Calculated properties

Task: estimate the harmonic transition-state theory on RPBE//rev-vdW-DF2 result for the reaction Ir(cod)(Cp)* → Ir(cyclo[CCH2CH2CHCHCH2CH2CH])(Cp)* + H* on Ir(111) precovered with 5.6 NH per nm² (1.61 nm² cell, cod: 1,5-cyclooctadiene) (remark: the layer has a lower arrangement that the search missed; the layer rearranges into a higher form than its reference, and a lower one may exist; the search may have missed a lower arrangement of the layer; may be too fast, as any rise to the separated fragments isn't counted; the reactant is unbound in this method, so this means little).
Answer: log10(kf/s⁻¹) at 200 °C -7.7, log10(kf/s⁻¹) at 300 °C -4.1 and log10(kf/s⁻¹) at 400 °C -1.6

Task: estimate the harmonic transition-state theory on optB88-vdW//rev-vdW-DF2 result for CH3CH2I* → C2H5* + I* on Ru(0001) precovered with 4.9 × 10¹⁴ C2H5 cm⁻² (1.02 nm² cell) (remark: the same calculation in rev-vdW-DF2 missed its lab check on clean surfaces' barriers; the layer has a lower arrangement that the search missed; the program warned about an electronic state; the search may have missed a lower arrangement of the layer).
Answer: log10(kf/s⁻¹) at 200 °C 9.1, log10(kf/s⁻¹) at 300 °C 9.8, log10(kf/s⁻¹) at 400 °C 10.2 and log10 of the reverse reaction rate per site in s⁻¹ at unit coverages and 300 °C -3.0

Q: What does harmonic transition-state theory on rev-vdW-DF2 give for splitting of CHCHCHCHCHCO* into co-products CHCHCHCHCH* and CO* on the (100) face of rhodium (remark: this method missed its lab check on barriers)?
A: The log10(kf/s⁻¹) at 200 °C is 6.6, the log10(kf/s⁻¹) at 300 °C is 7.9, the log10(kf/s⁻¹) at 400 °C is 8.8 and the log10 of the reverse reaction rate per site in s⁻¹ at unit coverages and 300 °C is 2.2.

Task: estimate the harmonic transition-state theory on RPBE//rev-vdW-DF2 result for the reaction Al(CH2CHCH2)I* → AlI* + CH2CHCH2* on Al-terminated Ni2Al3(10-11).
Answer: log10(kf/s⁻¹) at 200 °C 5.9, log10(kf/s⁻¹) at 300 °C 7.3, log10(kf/s⁻¹) at 400 °C 8.2 and log10 of the reverse reaction rate per site in s⁻¹ at unit coverages and 300 °C 2.8

Task: estimate the harmonic transition-state theory on optB88-vdW//rev-vdW-DF2 result for the reaction Ru(acac)(CO)* → Ru(CO)* + acac* on Al/Ru-terminated RuAl(110) (acac: acetylacetonate) (remark: the same calculation in rev-vdW-DF2 missed its lab check on barriers; the saddle has no imaginary mode on a rigid slab).
Answer: log10(kf/s⁻¹) at 200 °C 5.4, log10(kf/s⁻¹) at 300 °C 6.8, log10(kf/s⁻¹) at 400 °C 7.8 and log10 of the reverse reaction rate per site in s⁻¹ at unit coverages and 300 °C 10.4

Task: estimate the harmonic transition-state theory on r2SCAN+rVV10//rev-vdW-DF2 result for the loss of one H atom from adsorbed CH2CNH to the Co/Si-terminated CoSi2(110) surface, leaving CH2CN* and H* (remark: the same calculation in rev-vdW-DF2 missed its lab check on barriers).
Answer: log10(kf/s⁻¹) at 200 °C 0.9, log10(kf/s⁻¹) at 300 °C 3.1, log10(kf/s⁻¹) at 400 °C 4.6, log10 of the reverse reaction rate per site in s⁻¹ at unit coverages and 300 °C 7.5 and common logarithm of the reaction probability per molecule striking the surface from the gas at 300 °C 0.0

Task: estimate the harmonic transition-state theory on r2SCAN+rVV10//rev-vdW-DF2 result for the reaction Mo(CH2CHCH2)Cp(CO)2* → MoCp(CO)2* + CH2CHCH2* on Mo(321) precovered with 10.8 NH per nm² (1.67 nm² cell) (remark: the same calculation in rev-vdW-DF2 missed its lab check on clean surfaces' barriers; an adsorbed state may be short-lived; it may split as it lands; only an estimate, as no saddle converged; may be too fast, as any rise to the separated fragments isn't counted).
Answer: log10(kf/s⁻¹) at 200 °C -0.3, log10(kf/s⁻¹) at 300 °C 1.9 and log10(kf/s⁻¹) at 400 °C 3.4

Task: estimate the harmonic transition-state theory on r2SCAN+rVV10//rev-vdW-DF2 result for ZrBr2* → ZrBr* + Br* on D0₂₃-ZrAl3(110), Al-terminated (remark: the same calculation in rev-vdW-DF2 missed its lab check on barriers; the saddle has no imaginary mode on a rigid slab).
Answer: log10(kf/s⁻¹) at 200 °C 5.0, log10(kf/s⁻¹) at 300 °C 6.2, log10(kf/s⁻¹) at 400 °C 7.1 and log10 of the reverse reaction rate per site in s⁻¹ at unit coverages and 300 °C 7.4

Task: estimate the harmonic transition-state theory on optB88-vdW//rev-vdW-DF2 result for N(CH3)2* dissociation into CH3NCH2* and H* on Si-terminated Mo3Si(110) with 14.8 preadsorbed N atoms per nm² (1.35 nm² cell) (remark: the same calculation in rev-vdW-DF2 missed its lab check on clean surfaces' barriers; the surface itself rearranges; the layer rearranges into a lower form than its reference; the layer has a lower arrangement that the search missed; counts from the reactant's rearranged layer; may include a further rebuilding of the surface).
Answer: log10(kf/s⁻¹) at 200 °C 1.4, log10(kf/s⁻¹) at 300 °C 3.3 and log10(kf/s⁻¹) at 400 °C 4.7

Q: What does harmonic transition-state theory on optB88-vdW//rev-vdW-DF2 give for the reaction dmap* → CH3CHCH2N(CH3)CH3* + O* on Al/Cu-terminated θ-CuAl2(101) (dmap: 1-dimethylamino-2-propoxide) (remark: the same calculation in rev-vdW-DF2 missed its lab check on barriers; the barrier may be too low, as DFT didn't follow the whole path)?
A: The log10(kf/s⁻¹) at 200 °C is 2.5, the log10(kf/s⁻¹) at 300 °C is 4.3, the log10(kf/s⁻¹) at 400 °C is 5.7 and the log10 of the reverse reaction rate per site in s⁻¹ at unit coverages and 300 °C is -3.2.